We ran r²SCAN on La3Pd2Al7 in R-3m and found that its D(E<sub>F</sub>) is 0.44 per eV per atom.
We ran r²SCAN on Al5 Ni6 Zn1 in Cmmm, #65 and found that its D(E<sub>F</sub>) is 0.43 per eV per atom.
We ran r²SCAN+rVV10 on Ba2 Sr1 Te2 in P4/mbm, #127 and found that its D(E<sub>F</sub>) is 0.19 per eV per atom.
When Na1 O6 Pt1 Sr3 in R-3c, #167 is calculated with r²SCAN, the D(E<sub>F</sub>) is 0.42 per eV per atom.
When Ag2NiRhO4 in P2/m is calculated with r²SCAN+U, the D(E<sub>F</sub>) is 0.40 per eV per atom.
We ran r²SCAN on Co21Sn2B6 in Fm-3m and found that its D(E<sub>F</sub>) is 0.93 per eV per atom.
When Ca1 Cd1 O8 Tl4 in R3m, #160 is calculated with r²SCAN, the D(E<sub>F</sub>) is 0.051 per eV per atom.
When Fe1 La1 Y2 in Pnma, #62 is calculated with r²SCAN, the D(E<sub>F</sub>) is 0.97 per eV per atom.
We ran r²SCAN+rVV10 on Sb2 Sc1 Y2 Zr1 in Immm, #71 and found that its D(E<sub>F</sub>) is 0.76 per eV per atom.
When Au1 In1 O1 Y4 in Cmcm, #63 is calculated with r²SCAN, the D(E<sub>F</sub>) is 0.29 per eV per atom.
We ran r²SCAN on La5Ni6Ga11 in Cmmm and found that its D(E<sub>F</sub>) is 0.35 per eV per atom.
When MnNi3Ga2 in P4/mmm is calculated with r²SCAN, the D(E<sub>F</sub>) is 0.47 per eV per atom.
When Al1 La2 O1 Y1 in P4/mmm, #123 is calculated with r²SCAN, the D(E<sub>F</sub>) is 0.69 per eV per atom.
We ran r²SCAN on Mn1 P2 Ti6 in P-62m, #189 and found that its D(E<sub>F</sub>) is 0.58 per eV per atom.
When La12Co6Al in Im-3 is calculated with r²SCAN, the D(E<sub>F</sub>) is 0.82 per eV per atom.
When ScMgZn10 in Pmmm is calculated with r²SCAN, the D(E<sub>F</sub>) is 0.28 per eV per atom.
When YCu5Al in Pnma is calculated with r²SCAN, the D(E<sub>F</sub>) is 0.46 per eV per atom.
When Ba1 Cu2 Sb2 in P4/nmm, #129 is calculated with r²SCAN, the D(E<sub>F</sub>) is 0.32 per eV per atom.
We ran r²SCAN on Ti1 W1 in Pbcm, #57 and found that its D(E<sub>F</sub>) is 1.25 per eV per atom.
We ran r²SCAN on Si2 Sr1 in P4<sub>3</sub>32, #212 and found that its D(E<sub>F</sub>) is 0.11 per eV per atom.
When LuIn2Sn in P4/mmm is calculated with r²SCAN, the D(E<sub>F</sub>) is 0.43 per eV per atom.
When Pd3 Rh1 in I4/mmm, #139 is calculated with r²SCAN, the D(E<sub>F</sub>) is 0.87 per eV per atom.
When Al1 B1 Nb1 in Cmcm, #63 is calculated with r²SCAN, the D(E<sub>F</sub>) is 0.38 per eV per atom.
We ran r²SCAN on Fe2 Si2 U1 in I4/mmm, #139 and found that its D(E<sub>F</sub>) is 0.48 per eV per atom.
We ran r²SCAN on Hf6CoSn2 in P-62m and found that its D(E<sub>F</sub>) is 0.64 per eV per atom.
We ran r²SCAN on NiTiS2 in Pnma and found that its D(E<sub>F</sub>) is 0.037 per eV per atom.
When Rh5 Si4 Sr2 in Fmmm, #69 is calculated with r²SCAN, the D(E<sub>F</sub>) is 0.47 per eV per atom.
When Nb1 O6 Sn1 Ti1 in P-31c, #163 is calculated with r²SCAN+U, the D(E<sub>F</sub>) is 0.20 per eV per atom.
When Ge1 P1 Sc2 in Cmcm, #63 is calculated with r²SCAN, the D(E<sub>F</sub>) is 0.32 per eV per atom.
We ran r²SCAN on Fe6 Ga1 Ge1 in P-6m2, #187 and found that its D(E<sub>F</sub>) is 0.50 per eV per atom.
When HfZrNiSi2 in C2/m is calculated with r²SCAN, the D(E<sub>F</sub>) is 0.60 per eV per atom.
When Ga2 Ir1 Sc1 in P2<sub>1</sub>/m, #11 is calculated with r²SCAN, the D(E<sub>F</sub>) is 0.55 per eV per atom.